Within DFT (r2SCAN), a free-standing (10-10) nanofilm (thickness 1.68 nm) of Pd2Si (P-62m) (slab of 21 atomic planes cleaved to leave Pd 0.34 Å above the underlying Si plane on each face, conduction along [0001] at 300 K) (remark: not checked against measurements) is found to have a width-normalized ballistic conductance of 6.87 G₀/nm, a ballistic conductance per unit area of 0.316 ×10¹⁵ S/m², an area-normalized ballistic conductance relative to bulk of 0.674 and a relative conductivity σ/σ_bulk (constant-τ approximation, same τ for both) of 0.495.

A free-standing (11-20) nanofilm (thickness 1.13 nm) of MoP (P-6m2) (thickness: 7 atomic layers, top-side adsorbate: ordered N at 5.6 atoms/nm², temperature: 300 K, transport direction: [0001]) was studied in RPBE on rescaled r2SCAN geometries (remark: not checked against measurements; functionals differ widely on its moments), where its ballistic conductance per unit width for a Fermi level shift of -0.2 eV equals 5.89 G₀/nm, its ballistic conductance per unit width for a Fermi level shift of -0.1 eV equals 7.06 G₀/nm, its ballistic conductance per unit width for a Fermi level shift of +0.1 eV equals 6.28 G₀/nm and its ballistic conductance per unit width for a Fermi level shift of +0.2 eV equals 5.96 G₀/nm.

Within DFT (r2SCAN), a free-standing 0.21 nm thick (110) film of AuAl2 (Fm-3m) (1 atomic layer, 300 K, current along [001]) (remark: not checked against measurements) is found to have a ballistic conductance per unit width for a Fermi level shift of -0.2 eV of 3.41 G₀/nm, a ballistic conductance per unit width for a Fermi level shift of -0.1 eV of 3.62 G₀/nm, a ballistic conductance per unit width for a Fermi level shift of +0.1 eV of 3.43 G₀/nm and a ballistic conductance per unit width for a Fermi level shift of +0.2 eV of 2.90 G₀/nm.

Within RPBE on rescaled r2SCAN geometries, a free-standing (10-10) nanofilm (thickness 0.76 nm) of Ti (P63/mmc) (6-atomic-layer slab, Ti termination on both sides, each cut 0.85 Å above the adjacent layer, 300 K, current ∥ [0001]) (remark: not checked against measurements; a lower magnetic state may have been missed; the relaxation wasn't fully converged; functionals differ widely on its moments) is found to have a ballistic conductance per unit width for a Fermi level shift of -0.2 eV of 3.98 G₀/nm, a ballistic conductance per unit width for a Fermi level shift of -0.1 eV of 5.17 G₀/nm, a ballistic conductance per unit width for a Fermi level shift of +0.1 eV of 7.50 G₀/nm and a ballistic conductance per unit width for a Fermi level shift of +0.2 eV of 8.38 G₀/nm.

Within RPBE on rescaled r2SCAN geometries, a free-standing (111) nanofilm (thickness 1.24 nm) of TiSi2 (Fddd) (cell setting a shortest and c longest, 20 layers thick, Si termination top and bottom with the cut 0.28 Å above the next Si layer, ordered adsorbed Cl at 4.4 nm⁻² on the top side only, 300 K, current flowing along [1-10]) (remark: not checked against measurements) is found to have a ballistic conductance per unit width for a Fermi level shift of -0.2 eV of 7.07 G₀/nm, a ballistic conductance per unit width for a Fermi level shift of -0.1 eV of 7.03 G₀/nm, a ballistic conductance per unit width for a Fermi level shift of +0.1 eV of 6.23 G₀/nm and a ballistic conductance per unit width for a Fermi level shift of +0.2 eV of 5.74 G₀/nm.

A free-standing (100) nanofilm (thickness 2.93 nm) of TiSi (Pnma) (slab of 36 atomic planes cleaved to leave Ti 0.86 Å above the underlying Si plane on each face, conduction along [010] at 300 K) was studied in PBEsol on rescaled r2SCAN geometries (remark: not checked against measurements), where its width-normalized ballistic conductance equals 7.79 G₀/nm, its ballistic conductance per unit area equals 0.207 ×10¹⁵ S/m², its area-normalized ballistic conductance relative to bulk equals 0.788 and its relative conductivity σ/σ_bulk (constant-τ approximation, same τ for both) equals 0.511.

A free-standing (110) nanofilm (thickness 1.18 nm) of HfSi2 (Cmcm) (20 atomic planes, both surfaces truncated at the Si plane 0.38 Å above the next Si plane, current in the [1-10] direction at 300 K) was studied in PBEsol on rescaled r2SCAN geometries (remark: not checked against measurements), where its ballistic conductance per unit width for a Fermi level shift of -0.2 eV equals 3.29 G₀/nm, its ballistic conductance per unit width for a Fermi level shift of -0.1 eV equals 3.21 G₀/nm, its ballistic conductance per unit width for a Fermi level shift of +0.1 eV equals 4.02 G₀/nm and its ballistic conductance per unit width for a Fermi level shift of +0.2 eV equals 3.25 G₀/nm.

A free-standing (111) nanofilm (thickness 0.71 nm) of Au (Fm-3m) (thickness: 3 atomic layers, top-side adsorbate: ordered Cl at 6.8 atoms/nm², temperature: 300 K, transport direction: [1-21]) was studied in RPBE on rescaled r2SCAN geometries (remark: not checked against measurements; the adsorbed atoms are so close that they probably repel and overlap), where its ballistic conductance per unit width for a Fermi level shift of -0.2 eV equals 6.98 G₀/nm, its ballistic conductance per unit width for a Fermi level shift of -0.1 eV equals 7.29 G₀/nm, its ballistic conductance per unit width for a Fermi level shift of +0.1 eV equals 6.61 G₀/nm and its ballistic conductance per unit width for a Fermi level shift of +0.2 eV equals 6.63 G₀/nm.

A free-standing (100) nanofilm (thickness 0.68 nm) of HfN (Fm-3m) (3-layer slab at 300 K, current in the [011] direction) was studied in DFT (r2SCAN) (remark: not checked against measurements), where its ballistic conductance per unit width for a Fermi level shift of -0.2 eV equals 6.62 G₀/nm, its ballistic conductance per unit width for a Fermi level shift of -0.1 eV equals 7.09 G₀/nm, its ballistic conductance per unit width for a Fermi level shift of +0.1 eV equals 9.01 G₀/nm and its ballistic conductance per unit width for a Fermi level shift of +0.2 eV equals 9.27 G₀/nm.

Within DFT (r2SCAN), a free-standing 3.03 nm thick (111) film of OsAl (Pm-3m) (35 atomic layers, both faces Al-terminated, 300 K, current along [10-1]) (remark: not checked against measurements) is found to have a width-normalized ballistic conductance of 35.0 G₀/nm, a ballistic conductance per unit area of 0.895 ×10¹⁵ S/m², an area-normalized ballistic conductance relative to bulk of 0.659 and a relative conductivity σ/σ_bulk (constant-τ approximation, same τ for both) of 0.421.

Within DFT (r2SCAN), a free-standing (0001) nanofilm (thickness 2.06 nm) of Pd2Al3 (P-3m1) (slab of 20 atomic planes cleaved to leave Al 1.02 Å above the underlying Pd plane on each face, conduction along [11-20] at 300 K) (remark: not checked against measurements) is found to have a width-normalized ballistic conductance of 13.6 G₀/nm, a ballistic conductance per unit area of 0.511 ×10¹⁵ S/m², an area-normalized ballistic conductance relative to bulk of 0.949 and a relative conductivity σ/σ_bulk (constant-τ approximation, same τ for both) of 0.971.

Within PBEsol on rescaled r2SCAN geometries, a free-standing (100) nanofilm (thickness 3.9 nm) of PtAl (P213) (32 atomic planes, Al/Pt-terminated top and bottom, each cut 0.92 Å above the next Al/Pt plane, 300 K, J ∥ lower-σ in-plane <100> axis) (remark: not checked against measurements) is found to have a width-normalized ballistic conductance of 8.16 G₀/nm, a ballistic conductance per unit area of 0.162 ×10¹⁵ S/m², an area-normalized ballistic conductance relative to bulk of 0.777 and a relative conductivity σ/σ_bulk (constant-τ approximation, same τ for both) of 0.758.

Within RPBE on rescaled r2SCAN geometries, a free-standing 0.66 nm thick (101) film of Pt2Si (I4/mmm) (6 atomic layers, both faces Pt-terminated and cut 0.82 Å above the next Si layer, 300 K, current along [010]) (remark: not checked against measurements) is found to have a ballistic conductance per unit width for a Fermi level shift of -0.2 eV of 4.00 G₀/nm, a ballistic conductance per unit width for a Fermi level shift of -0.1 eV of 4.04 G₀/nm, a ballistic conductance per unit width for a Fermi level shift of +0.1 eV of 4.36 G₀/nm and a ballistic conductance per unit width for a Fermi level shift of +0.2 eV of 4.90 G₀/nm.

A free-standing (0001) nanofilm (thickness 3.03 nm) of TaN (P-6m2) (thickness 21 atomic layers, two Ta-terminated surfaces, T = 300 K, I ∥ [1-100]) was studied in PBEsol + non-self-consistent spin-orbit coupling on rescaled r2SCAN geometries (remark: not checked against measurements; functionals differ widely on its moments), where its ballistic conductance per unit width for a Fermi level shift of -0.2 eV equals 10.9 G₀/nm, its ballistic conductance per unit width for a Fermi level shift of -0.1 eV equals 9.82 G₀/nm, its ballistic conductance per unit width for a Fermi level shift of +0.1 eV equals 7.16 G₀/nm and its ballistic conductance per unit width for a Fermi level shift of +0.2 eV equals 6.02 G₀/nm.

Within PBEsol on rescaled r2SCAN geometries, a free-standing (10-10) nanofilm (thickness 0.35 nm) of VSi2 (P6222) (5 atomic planes, both surfaces truncated at the Si plane 0.64 Å above the next Si plane, current in the [0001] direction at 300 K) (remark: not checked against measurements; functionals differ widely on its moments) is found to have a ballistic conductance per unit width for a Fermi level shift of +0.1 eV of 2.56 G₀/nm.

Within PBEsol on rescaled r2SCAN geometries, a free-standing 0.79 nm thick (100) film of PtAl2 (Fm-3m) (5 atomic layers, both faces Al-terminated, 300 K, current along [001]) (remark: not checked against measurements) is found to have a ballistic conductance per unit width for a Fermi level shift of -0.2 eV of 7.92 G₀/nm, a ballistic conductance per unit width for a Fermi level shift of -0.1 eV of 8.33 G₀/nm, a ballistic conductance per unit width for a Fermi level shift of +0.1 eV of 8.53 G₀/nm and a ballistic conductance per unit width for a Fermi level shift of +0.2 eV of 8.42 G₀/nm.

A free-standing 1.12 nm thick (110) film of W (Im-3m) (5 atomic layers, with 7 F atoms/nm² adsorbed in an ordered layer on the top face, 300 K, current along [001]) was studied in PBEsol + non-self-consistent spin-orbit coupling on rescaled r2SCAN geometries (remark: not checked against measurements), where its ballistic conductance per unit width for a Fermi level shift of -0.2 eV equals 12.8 G₀/nm, its ballistic conductance per unit width for a Fermi level shift of -0.1 eV equals 12.7 G₀/nm, its ballistic conductance per unit width for a Fermi level shift of +0.1 eV equals 13.8 G₀/nm and its ballistic conductance per unit width for a Fermi level shift of +0.2 eV equals 15.0 G₀/nm.

Within DFT (r2SCAN), a free-standing (10-10) nanofilm (thickness 1.9 nm) of Pt2Al3 (P-3m1) (thickness 16 atomic layers, two Al-terminated surfaces, T = 300 K, I ∥ [1-210]) (remark: not checked against measurements) is found to have a width-normalized ballistic conductance of 9.73 G₀/nm, a ballistic conductance per unit area of 0.398 ×10¹⁵ S/m², an area-normalized ballistic conductance relative to bulk of 0.822 and a relative conductivity σ/σ_bulk (constant-τ approximation, same τ for both) of 0.750.

A free-standing (001) nanofilm (thickness 1.18 nm) of W2N (I41/amd) (18 atomic layers, both faces W-terminated and cut 0.14 Å above the next N layer, T = 300 K, current along the less conductive in-plane <100> axis) was studied in DFT (r2SCAN) (remark: not checked against measurements), where its width-normalized ballistic conductance equals 8.74 G₀/nm, its ballistic conductance per unit area equals 0.574 ×10¹⁵ S/m², its area-normalized ballistic conductance relative to bulk equals 0.653 and its relative conductivity σ/σ_bulk (constant-τ approximation, same τ for both) equals 0.470.

Within RPBE on rescaled r2SCAN geometries, a free-standing 2.88 nm thick (001) film of Al3Hf (I4/mmm) (D022 structure, 13 atomic layers, both faces Al-terminated, 300 K, current along [110]) (remark: not checked against measurements) is found to have a width-normalized ballistic conductance of 14.8 G₀/nm, a ballistic conductance per unit area of 0.395 ×10¹⁵ S/m², an area-normalized ballistic conductance relative to bulk of 0.869 and a relative conductivity σ/σ_bulk (constant-τ approximation, same τ for both) of 0.687.

Within RPBE on rescaled r2SCAN geometries, a free-standing (101) nanofilm (thickness 3.09 nm) of Os2Al3 (I4/mmm) (51 atomic planes, both surfaces truncated at the Al plane 0.59 Å above the next Al plane, current in the [1-1-1] direction at 300 K) (remark: not checked against measurements; functionals differ widely on its moments) is found to have a width-normalized ballistic conductance of 8.16 G₀/nm, a ballistic conductance per unit area of 0.202 ×10¹⁵ S/m², an area-normalized ballistic conductance relative to bulk of 0.675, a relative conductivity σ/σ_bulk (constant-τ approximation, same τ for both) of 0.470 and a G↑/(G↑ + G↓) in the ballistic limit (↑ = majority spin) of 49 %.

Within PBEsol + non-self-consistent spin-orbit coupling on rescaled r2SCAN geometries, a free-standing (100) nanofilm (thickness 2.23 nm) of TaC (Fm-3m) (10-layer slab at 300 K, current in the [001] direction) (remark: not checked against measurements) is found to have a ballistic conductance per unit width for a Fermi level shift of -0.2 eV of 23.2 G₀/nm, a ballistic conductance per unit width for a Fermi level shift of -0.1 eV of 23.8 G₀/nm, a ballistic conductance per unit width for a Fermi level shift of +0.1 eV of 26.3 G₀/nm and a ballistic conductance per unit width for a Fermi level shift of +0.2 eV of 30.3 G₀/nm.

Within DFT (r2SCAN), a free-standing (110) nanofilm (thickness 1.86 nm) of RuSi (Pm-3m) (9-layer slab at 300 K, current in the [1-10] direction) (remark: not checked against measurements) is found to have a ballistic conductance per unit width for a Fermi level shift of -0.2 eV of 12.2 G₀/nm, a ballistic conductance per unit width for a Fermi level shift of -0.1 eV of 11.7 G₀/nm, a ballistic conductance per unit width for a Fermi level shift of +0.1 eV of 10.2 G₀/nm and a ballistic conductance per unit width for a Fermi level shift of +0.2 eV of 9.16 G₀/nm.

A free-standing (100) nanofilm (thickness 0.8 nm) of CuAl2 (I4/mcm) ([001] transport at 300 K, 8-atomic-layer slab with two Al-terminated surfaces, each cleaved 1.09 Å above the underlying Al layer, top side carrying an ordered O adlayer of 3.5 × 10¹⁴ atoms/cm²) was studied in RPBE on rescaled r2SCAN geometries (remark: not checked against measurements; partly reconstructed from the ideal cut), where its ballistic conductance per unit width for a Fermi level shift of -0.2 eV equals 5.71 G₀/nm, its ballistic conductance per unit width for a Fermi level shift of -0.1 eV equals 4.78 G₀/nm, its ballistic conductance per unit width for a Fermi level shift of +0.1 eV equals 5.09 G₀/nm and its ballistic conductance per unit width for a Fermi level shift of +0.2 eV equals 4.85 G₀/nm.